Simulation summary

At the rev-vdW-DF2 level, the band of the bend of OH bonded to Ga and In (the 2nd highest in wavenumber of 4 such; one mode per cell) at the reacting site before the step O-H* + O-WF5* → (O)2WF4* + HF (earlier: WF6 binds at O-H and loses F as HF) on InGaZnO4 (amorphous, surface OH: 6.9 nm⁻²) (supercell cross-section 1.2 nm²) (remark: not checked against measurements; one small patch, and a learned potential made the glass) shows a per-cell infrared absorption intensity for light polarized normal to the surface of 1.5 km/mol. According to rev-vdW-DF2, the band of the antisymmetric N-C stretch of CH3 bonded to N (mixed with the rock of CH3 bonded to N; one mode per cell) at the reacting site before the step NMe2* → NMe* + CH3* (earlier: NMe2 is adsorbed alone) on bare (0001)-oriented Ru (supercell cross-section 1.0 nm²) (remark: not checked against measurements) has a per-cell infrared absorption intensity for light polarized normal to the surface of 0.0 km/mol. At the DFT-PBEsol level, the band of the Hf-O stretch of O bonded to three Hf and Si (one mode per cell) at the reacting site after the step O-H* + Si(nPr)Cl3 → O-Si(nPr)Cl2* + HCl on hydroxylated (-111) surface of monoclinic HfO2 with 2.3 terminal OH/nm² and 2.3 bridging OH/nm² (supercell cross-section 1.3 nm²) (remark: not checked against measurements; the product may have lower forms; less sure, as it couples to atoms that were held; rough, from few k-points) shows a sum of the two in-plane components of the infrared intensity per cell of 55 km/mol. According to DFT-PBEsol, the band of the symmetric Hf-N stretch of N bonded to two C and Hf (mixed with the rock of CH3 bonded to N; symmetric N-C stretch of CH3 bonded to N; one mode per cell) at the reacting site after the step O-H* + Hf(NMe2)4 → O-Hf(NMe2)3* + HNMe2 on Si0.5Ge0.5(100) with every dimer's Si capped by OH and its Ge by H, the OH groups on alternate sides of the row (supercell cross-section 1.2 nm²) (remark: not checked against measurements; one random arrangement of the alloy; the product may have lower forms) has a per-cell infrared absorption intensity for light polarized normal to the surface of 6.8 km/mol. According to r2SCAN+rVV10, the band of the rock of CH2 bonded to C and O (the highest in wavenumber of 3 such; one mode per cell) at the reacting site after the step O-HfCl3* + glycol → O-HfCl2(OCH2CH2OH)* + HCl (earlier: HfCl4 binds at O-H and loses Cl as HCl) on alpha-cristobalite SiO2 (101) surface carrying 4.9 × 10¹⁴ single silanols/cm² (supercell cross-section 1.6 nm²) (remark: not checked against measurements; the product may have lower forms) has a per-cell infrared absorption intensity for light polarized normal to the surface of 1.3 km/mol. According to r2SCAN+rVV10, the band of the bend of OH bonded to three Mo (the higher in wavenumber of 2 such; one mode per cell) at the reacting site after the step H2O → OH* + H* (H2O dissociates at a bond to H) on bare (110)-oriented Mo (supercell cross-section 1.1 nm²) (remark: not checked against measurements; the product may have lower forms) has a per-cell infrared absorption intensity for light polarized normal to the surface of 0.1 km/mol. At the DFT-PBEsol level, the band of the rock of CH3 bonded to N (the highest in wavenumber of 3 such; one mode per cell) at the reacting site after the step SiMe3(NMe2) → SiMe3* + NMe2* on pristine m-ZrO2(-111) surface (supercell cross-section 1.3 nm²) (remark: not checked against measurements; the product may have lower forms) shows a per-cell infrared absorption intensity for light polarized normal to the surface of 4.2 km/mol. According to DFT-PBEsol, the band of the rock of GeH3 bonded to Si (mixed with the motion of the slab's own bonds; 2 modes per cell) at the reacting site after the step Ge2H6(g) → GeH3* + GeH3* (at two bonded surface atoms (bare Si and bare Ge)) on Si(110) slab with H atoms on the remaining surface sites (supercell cross-section 1.3 nm²) (remark: not checked against measurements; the product may have lower forms) has a per-cell infrared absorption intensity for light polarized normal to the surface of 1.3 km/mol. At the DFT-PBEsol level, the band of the bend of CH bonded to two C, Ir and Ru (the 3rd highest in wavenumber of 3 such; 2 modes per cell) at the reacting site after the step Ru(EtCp)2 → C14H17Ru* + H* (Ru(EtCp)2 dissociates at a C-H bond of an ethyl's CH3) on bare Ir(111) (1.0 nm² cell) (remark: not checked against measurements; the product may have lower forms) shows a per-cell infrared absorption intensity for light polarized normal to the surface of 120 km/mol. According to rev-vdW-DF2, the band of the symmetric Ru-C stretch of CH bonded to two C and Ru (mixed with the symmetric W-Ru stretch of Ru bonded to five C and four W; one mode per cell) at the reacting site after the step RuCp2 → Ru(C5H5)* + C5H5* on bare (110)-oriented W (supercell cross-section 1.1 nm²) (remark: not checked against measurements; the product may have lower forms) has a per-cell infrared absorption intensity for light polarized normal to the surface of 0.2 km/mol. At the DFT-PBEsol level, the band of the bend of OH bonded to three Al (the highest in wavenumber of 4 such; 3 modes per cell) at the reacting site after the step O-H* + HfCl4 → O-HfCl3* + HCl on hydroxylated α-Al2O3(1-102) with terminal and bridging OH densities of 4.1 and 4.1 nm⁻² (supercell cross-section 1.2 nm²) (remark: not checked against measurements; the product may have lower forms; rough, from few k-points) shows a sum of the two in-plane components of the infrared intensity per cell of 1400 km/mol. According to DFT-PBEsol, the band of the antisymmetric C-H stretch of CH3 bonded to N (the higher in wavenumber of 2 such; 2 modes per cell) at the reacting site after the step SiMe3(NMe2) → SiMe3* + NMe2* on adsorbate-free GaAs(110) (supercell cross-section 1.4 nm²) (remark: not checked against measurements; the product may have lower forms; rough, from few k-points) has a sum of the two in-plane components of the infrared intensity per cell of 46 km/mol. At the r2SCAN+rVV10 level, the band of the Si-H stretch of SiH bonded to three C (the lower in wavenumber of 2 such; one mode per cell) beside the reacting site before the step SiH4(g) → SiH3* + H* (at two bonded surface atoms (bare Si and bare C)) on H-terminated 4H-SiC(11-20) (apart from the reaction site) (supercell cross-section 1.1 nm²) (remark: not checked against measurements) shows a per-cell infrared absorption intensity for light polarized normal to the surface of 28 km/mol. At the DFT-PBEsol level, the band of the bend of NH bonded to two Si (2 modes per cell) at the reacting site before the step Ru(chd)(CO)3 → Ru(chd)(CO)2* + CO (chd = 1,3-cyclohexadiene) on β-Si3N4(0001) with 6.0 NH2 and 6.0 NH per nm² (1.5 nm² cell) (remark: not checked against measurements; rough, from few k-points) shows a sum of the two in-plane components of the infrared intensity per cell of 440 km/mol. At the DFT-PBEsol level, the band of the N-H stretch of hydrogen-bonded NH2 bonded to Ga (one mode per cell) at the reacting site after the step N-H* + HfCl4 → N-HfCl3* + HCl on GaN(10-10) slab with a single H adsorbed on every top-layer N and a single NH2 on every top-layer Ga (supercell cross-section 1.0 nm²) (remark: not checked against measurements; the product may have lower forms; rough, from few k-points) shows a sum of the two in-plane components of the infrared intensity per cell of 1100 km/mol. According to rev-vdW-DF2, the band of the symmetric C-H stretch of CH3 bonded to Si (2 modes per cell) at the reacting site after the step SiMe3(NMe2) → SiMe3* + NMe2* on adsorbate-free MgO(100) (supercell cross-section 1.4 nm²) (remark: not checked against measurements; the product may have lower forms) has a per-cell infrared absorption intensity for light polarized normal to the surface of 1.3 km/mol.